Compound  Method  d_TS(ad–Nb), shortest, lowest-barrier hop [angstrom]  Adatom height at the transition state of the easiest hop, relative to the clean surface's outermost atom [angstrom]  Bader partial charge at the lowest-barrier hop's transition state [e]  abs(m_s) of the adatom from Hirshfeld partitioning, saddle point of the lowest-barrier hop [μB]
lone Co ad-atom on Nb(100)  r²SCAN+rVV10  2.26  0.91  -0.80  1.34